First-principles data

When the recoil ejection of W from the surface of clean (211) surface of tungsten (one recoil event of 10.59 eV, momentum normal to the surface and toward the vacuum, outermost W held to the surface by 8 W–W bonds, 0.98 nm² cell at 0 K) is calculated with r2SCAN molecular dynamics, the strongest attractive force pulling the tungsten atom back towards the surface is 4.86 eV/Å, the height of the W atom above its initial position when the force peaks is 0.53 angstrom, the polar ejection angle θ as the W clears the surface is 5 degrees, the kinetic energy of W parallel to the surface at the moment of escape is 0.00 eV, the slab kinetic energy as the W atom clears the surface is 0.34 eV and the maximum atomic displacement in the slab as the W atom clears the surface is 0.15 angstrom.